Calculated properties

Compound  Space group  Method  Full-QHA α<sub>V</sub>/3 at 300 K (PBEsol) [10⁻⁶/K]  experiment
La2Zr2O7  Fd-3m  PBEsol, fully quasi-harmonic  11.1  linear thermal expansion coefficient 9.2 10⁻⁶/K
CeLa<sub>2</sub>O<sub>4</sub>S  R-3m, #166  PBEsol, fully quasi-harmonic  11.1  -